| Formula | Space group | Functional | G [GPa] | Tensile modulus [GPa] |
|---|---|---|---|---|
| Fe2TiO5 | Cc | r2SCAN+U | 88 | 230 |
| NiMn$_{3}$ | No. 139 | DFT (r2SCAN) | 70 | 174 |
| VNb$_{2}$S$_{4}$ | No. 57 | r2SCAN+rVV10 | 81 | 194 |
| Li$_{2}$Mn$_{2}$S$_{3}$O$_{12}$ | No. 60 | r2SCAN+U | 27 | 72 |